Computed values

compound; symmetry; method; result
Mg3Hf3Ir3InGa2; Imm2; PET-OMAD-S (machine-learned potential); "polycrystalline shear modulus in the Voigt-Reuss-Hill approximation 39.79 GPa; Hill Young's modulus EH 109.3 GPa; highest Γ-point phonon frequency of the simulation cell 321.9 cm^-1; excess enthalpy over a mechanical mixture of F-43m MgHfIrIn and F-43m MgHfIrGa 1.826 meV atom⁻¹; Poisson's ratio (Voigt–Reuss–Hill average) 0.373; longitudinal acoustic velocity (polycrystalline average) 4.047 km/s"
In3AlSbN3; Pmm2; PET-OMAD-S (machine-learned potential); "polycrystalline shear modulus in the Voigt-Reuss-Hill approximation 37.37 GPa; Hill Young's modulus EH 99.60 GPa; Poisson's ratio (Voigt–Reuss–Hill average) 0.333; longitudinal acoustic velocity (polycrystalline average) 4.886 km/s; polycrystalline transverse sound velocity 2.447 km/s; ΘD (elastic) 313.0 K"
MgNb2O6; C2/m; PBEsol; "polycrystalline shear modulus in the Voigt-Reuss-Hill approximation 46.90 GPa; Hill Young's modulus EH 123.5 GPa; structural energy difference relative to the Pbcn form 67.06 meV atom⁻¹; Poisson's ratio (Voigt–Reuss–Hill average) 0.316; longitudinal acoustic velocity (polycrystalline average) 6.168 km/s"
In3AlAs2P2; Fmm2; PBEsol; "polycrystalline shear modulus in the Voigt-Reuss-Hill approximation 32.12 GPa; Hill Young's modulus EH 82.77 GPa; Poisson's ratio (Voigt–Reuss–Hill average) 0.289; empirically estimated Vickers hardness 4.850 GPa; longitudinal acoustic velocity (polycrystalline average) 4.756 km/s"